compound	symmetry	system	theory	result
Ni₈Rh₂Zn	C2/m, No. 12	-	r2SCAN	Rh atomic magnetic moment μ(Rh) 0.77 Bohr magnetons; Zn atomic magnetic moment μ(Zn) -0.04 Bohr magnetons
La₂Pd₄CuAs₃	P4̄m2, No. 115	-	r2SCAN	L* (CIELAB colour) 72; a* coordinate in CIELAB color space -1; CIE b* 1; C* 1
YCoRu	Imma	99Ru Mössbauer spectrum	r2SCAN	δ(Ru) relative to metallic Ru 0.16 mm/s; Ru Mössbauer quadrupole coupling constant e²qQ -0.20 mm/s; V_zz(Ru) -2.65 ×10²¹ V/m²; η of the EFG at Ru 0.13
C₁₄H₂₄Cl₂N₄O₁₀	P1̄, No. 2	-	r²SCAN+rVV10 shifted to the HSE06 gap	long-wavelength refractive index 1.66; ε_∞ 2.76; n(589 nm) 1.69; Δn(λ → ∞) 0.183; Δn(589 nm) 0.202; reciprocal dispersive power 36
BaMg4Ga4	P42/nmc	-	r2SCAN	formation enthalpy -0.3 eV atom⁻¹
Mg₂Zn₂As₃	C2/m, No. 12	-	r2SCAN	r2SCAN E_g w/o SOC 0.29 eV
Sc₆CoAs₂	P6̄2m, No. 189	-	r2SCAN	Sc 3d partial density of states at the Fermi level per eV per Sc atom 0.65; Co 3d partial density of states at the Fermi level per eV per Co atom 0.26; As 4s partial density of states at the Fermi level per eV per As atom 0.006; As 4p partial density of states at the Fermi level per eV per As atom 0.052
Ca₂In₉Sn	P4/mmm, No. 123	-	r2SCAN	Drude plasma frequency 5.59 eV; root-mean-square Fermi velocity 8.67 ×10⁵ m/s; product of resistivity and mean free path 14.5 ×10⁻¹⁶ Ω m²; minimum plasma frequency 4.89 eV; highest plasma frequency ω_p in any direction 5.91 eV; best-axis ρλ 13.2 ×10⁻¹⁶ Ω m²